Computed values

compound & space group & theory & result \\
\hline
potassium radium uranium oxide (K$_4$RaU$_3$O$_{12}$) & R-3m & r2SCAN shifted to the HSE06 gap + spin-orbit coupling & long-wavelength index of refraction 1.90; high-frequency dielectric constant 3.63; n at 589 nm 1.95; birefringence Δn at long wavelengths 0.023; birefringence at 589 nm 0.023; Abbe's number 26 \\
dysprosium nickel silicide (Dy$_3$Ni$_6$Si$_2$) & Im-3m & r²SCAN & −Re(ε)/Im(ε) at a wavelength of 633 nm 0.43; percentage of solar radiation absorbed by an opaque slab 40 %; daylight transmission at 10 nm thickness 21 %; mean imaginary part of the interband dielectric function from 800 to 2500 nm 42 \\
La4NiIr3 & Pmm2 & r²SCAN & volume-normalized absorption cross section of a small nanosphere in water (400–700 nm) 12 μm²/μm³; volume-normalized absorption cross section of a small nanosphere in water (700–1350 nm) 3.5 μm²/μm³ \\
La$_2$Cu$_4$Ge$_3$As & P4mm & r²SCAN & Im ε$_{inter}$ at ħω = 0.5 eV 49; Im ε$_{inter}$ at ħω = 0.75 eV 49; Im ε$_{inter}$ at ħω = 1 eV 39; Im ε$_{inter}$ at ħω = 1.25 eV 27; Im ε$_{inter}$ at ħω = 1.5 eV 19; Im ε$_{inter}$ at ħω = 2 eV 17 \\
Li7Cu2N3 & R-3m & r²SCAN & electron effective mass m$_n$* (density of states) 0.59 m_e; effective density of states for electrons at room temperature 1.1e+19 cm⁻³; spacing of the two lowest CBs 2.06 eV; m$_h$* 1.7 m_e; m$_h$* (DOS) 2.8 m_e; N$_v$ at room temperature 1.2e+20 cm⁻³ \\
Y$_4$AlSn$_3$ intermetallic & Pmm2 & r²SCAN & mean imaginary part of the interband dielectric function from 800 to 2500 nm 19 \\
ZrNi$_3$ intermetallic & R-3m & r²SCAN & Im ε$_{inter}$ at ħω = 3 eV 21; Im ε$_{inter}$ at ħω = 5 eV 8.4 \\
dysprosium lead carbide (Dy$_3$PbC) & Pm-3m & r²SCAN & reflectance at 450 nm 39 %; reflectance at 550 nm 47 %; reflectance at 633 nm 50 %; reflectance at 650 nm 50 % \\